Computed values

Within LDA+SOC, cubic ordered Sn0.375Si0.125Ge0.5 (space group P-43m) (remark: doubtful: it includes the strain energy of another functional's geometry) is found to have a SiGe–SnGe mixing energy (F-43m endmembers as reference) of 27.71 meV atom⁻¹. tetragonal ordered Sn0.25Si0.25Ge0.5 (space group P-4m2) was studied in DFT-LDA, where its SiGe–SnGe mixing energy (F-43m endmembers as reference) equals 38.97 meV atom⁻¹. Within PW91, cubic ordered Sn0.125Si0.375Ge0.5 (space group P-43m) is found to have a SiGe–SnGe mixing energy (F-43m endmembers as reference) of 38.66 meV atom⁻¹.